With r2SCAN+U+rVV10, we obtain for Co(BF4)2 [C2/c] a B/G of 1.52, a speed of longitudinal sound waves of 2.93 km/s, a transverse sound velocity of 1.73 km/s, an average sound velocity of 1.92 km/s, a T<sub>Debye</sub> of 255 K and a κ<sub>L</sub>,min of 0.71 W m-1 K-1.

With r2SCAN+rVV10, we obtain for HgBaSe<sub>2</sub> [No. 26] a B/G of 2.15, a speed of longitudinal sound waves of 3.01 km/s, a transverse sound velocity of 1.61 km/s, an average sound velocity of 1.80 km/s, a T<sub>Debye</sub> of 171 K and a κ<sub>L</sub>,min of 0.35 W m-1 K-1.

With r2SCAN+rVV10, we obtain for (C<sub>4</sub>H<sub>4</sub>N<sub>2</sub>)(C<sub>6</sub>H<sub>2</sub>O<sub>2</sub>F<sub>4</sub>) [No. 2] a B/G of 1.99, a speed of longitudinal sound waves of 3.79 km/s, a transverse sound velocity of 2.08 km/s, an average sound velocity of 2.32 km/s, a T<sub>Debye</sub> of 321 K and a κ<sub>L</sub>,min of 0.96 W m-1 K-1.

With DFT-r2SCAN, we obtain for In<sub>2</sub>BaF<sub>8</sub> [No. 12] a B/G of 2.84, a speed of longitudinal sound waves of 5.06 km/s, a transverse sound velocity of 2.48 km/s, an average sound velocity of 2.78 km/s, a T<sub>Debye</sub> of 353 K and a κ<sub>L</sub>,min of 1.0 W m-1 K-1.